Compound; Space group; System; Functional; Average nearest-neighbor outward relaxation at the defect site [Å]; Maximum host-atom displacement [Å]
SrHfSb2Te2; Pmm2; neutral Sr-on-Te antisite (9-fold site), under -0.75% of biaxial strain in the (100) plane (on the ordered crystal's own axes), 24-atom cell; GGA-PBEsol; 0.099; 0.381
HfMoCN; No. 156; point defect N_C^0, 36-atom cell; r²SCAN; 0.002; 0.020